DFT results

Calculations on RuCuZn2 (R-3m) with r2SCAN yield a ρ of 9.309 g/cc, a mean NN distance of 2.592 angstrom, a unit cell dimension a of 2.693 angstrom, a unit cell dimension c of 25.17 angstrom and a shortest interatomic distance involving Ru of 2.649 angstrom.
Calculations on monoclinic AlNiPt₂Co₂ (C2/m) (under uniaxial strain of +1.5% in the [001] direction) with r2SCAN (remark: doubtful: the cells may be in different spin or electronic states, so their differences needn't come from the stated change) yield a mean density of states in a window of roughly ±0.2 eV centred on EF of 0.834 states/eV per atom, a spin polarization near the Fermi level of -60.27 % and a highest spin magnetic moment among all atomic sites of 1.884 μ_B.
Calculations on tetragonal Ga₂AgPt₄Fe (P4/mmm) with MACE-MPA-0 (machine-learned potential) (remark: not the ground state) yield a stiffness matrix element C44 of 52.47 GPa, a Hill-averaged Poisson ratio of 0.383, a vL (polycrystal) of 3.904 km s⁻¹, a transverse acoustic velocity vT in polycrystalline form of 1.703 km s⁻¹ and a θD from the mean sound velocity of 231.1 K.
Calculations on Ga4Al3As7 (R3) (at 6 GPa) with SOGGA yield a V/N of 21.0 A^3/atom.
With TPSSh, we obtain for triclinic Cd₂SiGeP₃As (P1) a theoretical minimum direct energy gap of 1.792 eV.
With mBJ, we obtain for β-chromium(III) phosphate (opposite spins on successive (110) layers) a net spin moment of 0.00 μB/atom.
Calculations on PtSi2O4 (P21/c) (-2% uniaxial strain along [100]) with HSE06 yield a theoretical band gap Eg of 2.06 eV.
Calculations on orthorhombic ZnCu₂GeTe₄ (Aem2) with r2SCAN yield a formation energy from the elements of -0.23 eV/atom.
Calculations on orthorhombic C₁₀H₄F₂O₂Se (Pnma) with rVV10 yield a theoretical minimum direct energy gap of 3.115 eV.
With r2SCAN, we obtain for tetragonal In₂ScYN₄ (I4̄m2) an electron band mass of 0.21 m_0.
With HSE06, we obtain for chalcopyrite copper aluminum diselenide (I4̄2d) (under uniaxial strain of +0.5% in the [001] direction) a theoretical band gap Eg of 2.30 eV. In experiments on unstrained CuAlSe2 (chalcopyrite, I-42d), the band gap is 2.7 eV (direct).
Calculations on Ca3N2 (P63/mmc) with DSH yield a theoretical band gap Eg of 1.89 eV. Measurements on Ca3N2 (α, anti-bixbyite, Ia-3) find a band gap of 1.55 eV.